{"compound": "monoclinic As₂CuO₆(110) surface", "space_group": "C2/c", "system": "outermost layer O (out of AsO), subsurface As (out of AsO) and 2 O, from the bulk band edges", "method": "HSE06", "electron affinity [eV]": 6.32}
{"compound": "Ti3Ni4P4", "space_group": "Pm", "system": "(100) surface, ending in half a plane of Ti over Ni and 2 P", "method": "r2SCAN", "workfunction [eV]": 3.26}
{"compound": "Ru2Ge3", "space_group": "P-4c2", "system": "(102) surface, ending in half a plane of Ge over Ge and Ge, from the bulk band edges", "method": "HSE06", "electron affinity [eV]": 3.50}
{"compound": "tetragonal O₃SrTi", "space_group": "P4mm", "system": "point defect Vac_O, Wyckoff site 1b, x = 0.5, y = 0.5, z = 0.02", "method": "HSE06", "remark": "further charges may be stable; By its imaginary polar vibration the perfect crystal would distort at 0 K, and these numbers are for the undistorted form", "(+2/+1) level relative to the valence band maximum [eV]": 3.36, "(+2/+1) level's depth below the conduction band minimum [eV]": 0.00, "(+1/0) level relative to the valence band maximum [eV]": 3.36, "(+1/0) level's depth below the conduction band minimum [eV]": 0.00}
{"compound": "monoclinic Ba₃In₂P₄", "space_group": "C2/c", "system": "point defect Sn_In, at the chemical potential limit most favorable to the defect", "method": "r2SCAN+rVV10 with HSE06 band edges", "ΔE_f(q = +1) with the Fermi energy at the VBM [eV]": -0.53, "ΔE_f(q = -1) with the Fermi energy at the VBM [eV]": 2.20, "ΔE_f(q = -2) with the Fermi energy at the VBM [eV]": 3.68, "ΔE_f(q = -3) with the Fermi energy at the VBM [eV]": 5.54}
{"compound": "monoclinic LaO₄Sb(100) surface", "space_group": "P2₁/c", "system": "outermost layer O, subsurface La", "method": "r2SCAN", "specific surface energy [J m⁻²]": 1.05}
{"compound": "wurtzite GaN", "space_group": "P63mc", "system": "Ca on Ga's site next to interstitial Ga", "method": "HSE06", "remark": "shallow levels aren't counted", "q_max (most positive stable charge) [e]": 2, "lowest stable charge state [e]": 0}
{"compound": "Mg2CdZnO4", "space_group": "I-42m", "system": "O vacancy", "method": "r2SCAN with HSE06 band edges", "remark": "further charges may be stable", "PL FWHM (300 K, hole capture, initial charge +1) [eV]": 0.55}
{"compound": "orthorhombic KSe₆U₂(013) surface", "space_group": "Immm", "system": "outermost layer Se, subsurface Se and Se", "method": "r2SCAN+rVV10", "μ_loc (topmost U atoms) [μ_B]": 1.86}
{"compound": "beta-TaON", "space_group": "P21/c", "method": "r2SCAN", "shortest Ta–O bond length [Å]": 2.01, "shortest Ta–N bond length [Å]": 2.05}
{"compound": "triclinic O₇V₂Zn₂(01-1) surface", "space_group": "P-1", "system": "outermost layer O, subsurface 2 O, from the bulk band edges", "method": "r2SCAN", "valence band maximum below the vacuum level [eV]": 7.41}
{"compound": "rhombohedral Au₂SnTe₂", "space_group": "R-3m", "method": "r2SCAN+rVV10", "bulk interlayer spacing [Å]": 7.42, "minimum interatomic separation between neighbouring layers [Å]": 3.88}
{"compound": "monoclinic AlNbO₄", "system": "point defect F_O, 4i site at (0.14, 0, 0.03)", "method": "r2SCAN with HSE06 band edges", "PL FWHM (300 K, hole capture, initial charge 0) [eV]": 0.61}
{"compound": "monoclinic Mo₆O₂₄Rb₈Zr(010) surface", "space_group": "C2/m", "system": "outermost layer 2 O, subsurface Rb₂O₂, from the bulk band edges", "method": "HSE06", "electron affinity [eV]": 2.54}
{"compound": "monoclinic GaInO₄Zn", "space_group": "P2/m", "system": "N_O-Vac_In associate, modeled as an ordered alloy", "method": "PBE0", "remark": "N_O–v_In(+2) may not be converged; the host may rearrange around N_O(+2); the host may rearrange around v_In(0)", "pairing energy (N_O•• + Vac_In× ⇌ (N_O-Vac_In)••, positive means attraction) [eV]": 5.99}
{"compound": "tetragonal AlO₄Ta", "space_group": "I4₁md", "system": "point defect F_O, Wyckoff site 8b, x = 0, y = 0.2, z = 0.25", "method": "r2SCAN with HSE06 band edges", "remark": "further charges may be stable", "(+1/0) level relative to the valence band maximum [eV]": 3.52, "(+1/0) level's depth below the conduction band minimum [eV]": 0.75}
{"compound": "orthorhombic B₁₀FeTh₂(100) surface", "space_group": "Pbam", "system": "outermost layer B, subsurface Fe and, on the other side, outermost layer B, subsurface B and ThB₂", "method": "r2SCAN", "mean surface energy γ [J m⁻²]": 2.71, "average of the principal surface stresses (mean of both faces, tension positive) [N/m]": 2.0}
{"compound": "Bi2Ga2Al2O9", "space_group": "Pbam", "system": "(100) surface, ending in Bi over Ga", "method": "r2SCAN", "specific surface energy [J m⁻²]": 1.21}
{"compound": "orthorhombic BeHg₂Te₃(110) surface", "space_group": "Cmc2₁", "system": "outermost layer HgBeTe, subsurface Te, from the bulk band edges", "method": "HSE06", "valence band maximum below the vacuum level [eV]": 5.33}
{"compound": "triclinic O₁₂Y₄Zr₃(10-2) surface", "space_group": "P1", "system": "outermost layer 3 O, subsurface 2 O, from the bulk band edges", "method": "HSE06", "electron affinity [eV]": 1.11}
{"compound": "monteponite (CdO)", "system": "point defect Liᵢ, at the chemical potential limit most favorable to the defect", "method": "r2SCAN with HSE06 band edges", "ΔE_f(q = +1) with the Fermi energy at the VBM [eV]": -0.27, "ΔE_f(q = 0) with the Fermi energy at the VBM [eV]": 0.62}
{"compound": "triclinic WO3", "space_group": "P-1", "system": "Sb on W's site, site 2i at 0.25 0.53 0.72", "method": "r2SCAN with HSE06 band edges", "(0/-1) level relative to the valence band maximum [eV]": 0.89, "(0/-1) level's depth below the conduction band minimum [eV]": 2.08}
{"compound": "orthorhombic Mg₃MoN₄", "space_group": "Pmn2₁", "system": "Mg_Mo + Mo_Mg antisite pair, charge: 0", "method": "r2SCAN", "formation energy of a pair of neighbouring anti-site defects [eV]": 3.93}
{"compound": "sinoite (N₂OSi₂)", "system": "point defect Na_Si, at the chemical potential limit most favorable to the defect", "method": "r2SCAN with HSE06 band edges", "ΔE_f(q = -2) with the Fermi energy at the VBM [eV]": 13.57, "ΔE_f(q = -3) with the Fermi energy at the VBM [eV]": 17.12}
{"compound": "hexagonal S₂W", "space_group": "P-6m2", "system": "point defect Hᵢ, at the chemical potential limit most favorable to the defect", "method": "r2SCAN+rVV10 with HSE06 band edges", "defect formation energy E^f for a mid-gap Fermi level [eV]": 2.26}
{"compound": "Ba4PdTaO8", "space_group": "Cmmm", "system": "(010) surface, ending in 2 O over 2 Ba", "method": "r2SCAN", "specific surface energy [J m⁻²]": 0.53}
{"compound": "orthorhombic N₂O₃Ti₃(010) surface", "space_group": "Cmcm", "system": "outermost layer 2 O, subsurface 2 Ti", "method": "r2SCAN", "mean in-plane tensile surface stress [N/m]": -0.1}
{"compound": "tetragonal HfO₄Ti(100) surface", "space_group": "I-4m2", "system": "outermost layer HfO4Ti, subsurface HfO4Ti, from the bulk band edges", "method": "r2SCAN", "valence band maximum below the vacuum level [eV]": 6.88}
{"compound": "trigonal Ba₃N₈O₆P₆", "space_group": "P-3", "system": "point defect Vac_Ba, Wyckoff 1a, (x, y, z) = (0, 0, 0), μ_i fixed by the compound's decomposition products", "method": "r2SCAN with HSE06 band edges", "remark": "further charges may be stable", "ΔE_f(q = -1) with the Fermi energy at the VBM [eV]": 6.59, "ΔE_f(q = -2) with the Fermi energy at the VBM [eV]": 7.56}
{"compound": "La5Ru3Al2", "space_group": "I213", "system": "(110) surface, ending in LaAl over La", "method": "r2SCAN", "workfunction [eV]": 3.20}
{"compound": "rhombohedral Al₅Mo", "space_group": "R-3c", "method": "r2SCAN", "formation energy per atom [eV atom⁻¹]": -0.26}
{"compound": "NaP15", "space_group": "P-1", "system": "S on P's site, site 2i at 0.11 0.91 0.35", "method": "r2SCAN+rVV10 with HSE06 band edges", "no. of unpaired e⁻ (charge +1)": 0.00, "no. of unpaired e⁻ (charge 0)": 1, "no. of unpaired e⁻ (charge -1)": 0.00}